Simulation summary

compound & space group & case & method & median mean free path (MFP) of heat-conducting phonons [nm] & thermal-conductivity-weighted median phonon group velocity [km/s] & median τ of heat-carrying phonons [ps] \\
\hline
hexagonal Ag1 Al2 Cu1 O4 & P6̄m2, No. 187 & calculated at 300 K & r2SCAN & 44 & 4.7 & 8.0 \\
CrPSeS3 & C2/m & at 300 K & r2SCAN+rVV10 & 78 & 2.7 & 26 \\
triclinic Ga1 In1 Se2 Te2 Zn1 & P1, No. 1 & calculated at 600 K & r2SCAN+rVV10 & 47 & 1.9 & 22 \\
monoclinic Cs1 Dy1 Mo2 O8 & P2/c, No. 13 & calculated at 600 K & r2SCAN & 0.91 & 1.6 & 0.59 \\